Simulation summary

Formula	Case	Method	Remark	Result
reaction Mo(CH2CHCH2)Cp(CO)2* → Mo(CH2CHCH2)Cp(CO)* + CO* on Mo(110) precovered with 11.4 H per nm²	periodic surface cell of 1.75 square nanometres	r²SCAN+rVV10//rev-vdW-DF2	the same calculation in rev-vdW-DF2 missed its lab check on clean surfaces' barriers; no saddle, as the path falls straight to the products	maximum energy along the proposed reaction path, relative to the gas-phase reactant -3.62 eV
SiI2CH3(ads) → SiICH3(ads) + I(ads) on Si-terminated PtSi(011) (axes b < a < c)	-	optB88-vdW//rev-vdW-DF2	not checked against measurements	reaction energy relative to isolated adsorbed species, without coadsorbate interactions -0.26 eV
amorphous In-Ga-Zn oxide (In:Ga:Zn = 1:1:4)	O atom (bonded to 3 In and 1 Zn; 2.93 Å from the defect) at interstitial H (charge -1; as H on metal; nearest metals In at 1.8 Å, In at 2.0 Å, Zn at 3.0 Å, Zn at 3.0 Å and Zn at 3.2 Å)	r2SCAN	not checked against measurements; a learned potential made the glass; usually not the lowest form at this charge; includes a lasting rearrangement of the glass; without the cell's charged background, about 0.2 eV higher per unit of positive charge; with the core hole its sign may differ	initial-state chemical shift of the O 1s binding energy from its mean in the defect-free film -0.29 eV; initial-state O 1s core-level binding energy shift relative to the same atom in the defect-free structure 0.02 eV
monoclinic O2Zr	lanthanum on the zirconium site (La_Zr), charge +2, spin 3/2, about C1 symmetry, nucleus: O with 3 Zr at 2.16 to 2.30 Å and 1 O at 2.39 Å, with the most spin	DD-PBE0 on HSE06 geometries	a lower, rearranged state exists	isotropic ¹⁷O hyperfine constant A_iso -13.4 MHz; A_dip(¹⁷O) (A∥ = A_iso + 2A_dip) -39.5 MHz; ¹⁷O quadrupole coupling constant -14.0 MHz; Voronoi atomic spin population ρ 0.796 electrons